DFT results

[r²SCAN+rVV10//rev-vdW-DF2] SiBr3CH3 adsorbed on the Mo (110) facet (remark: the same calculation in rev-vdW-DF2 missed its lab check on binding energies): Gibbs free energy change on adsorption (harmonic) at 200 °C and 10 Pa = 0.15 eV, Gibbs free energy change on adsorption (harmonic) at 300 °C and 10 Pa = 0.40 eV, Gibbs free energy change on adsorption (harmonic) at 400 °C and 10 Pa = 0.65 eV
[r²SCAN with semicore states] a-InGaZnO4 at a low density of 5.24 g/cm³, Ga atom (bonded to 4 O at 1.83 to 1.86 Å), pristine structure from quench run 8 (remark: such values missed their lab check; a learned potential made the glass): nuclear quadrupole coupling constant C_Q of ⁷¹Ga = -13.5 MHz
[PBE0-D3(BJ)//ωB97X-D3(BJ)] gas-phase dissociative ionization e⁻ + MeCHO → CH3CO⁺ + H + 2 e⁻, parent molecule: acetaldehyde: thermochemical reaction threshold ΔE(0 K) = 10.70 eV
[r²SCAN+rVV10] amorphous SiO2 with 4.1 OH per nm², etch step (*O)Si(OH)3 + H2O(g) → *OH + Si(OH)4(g) (H2O breaking the last Si-O back bond, with a neighbouring group of the surface as the proton's relay; once the site has reacted with 2 H2O), at the Si that starts bonded to O at 1.61, O at 1.61, O at 1.63 and O at 1.65 Å, whose 1.63 Å bond breaks, 1.45 nm² cell (remark: one patch of a glass that a learned potential made; one site of one small amorphous model; the surface is metastable, as it has a lower form): length of the new O-H bond in the product (shorter of two) = 0.96 Å, length of the new O-H bond in the product (longer of two) = 0.97 Å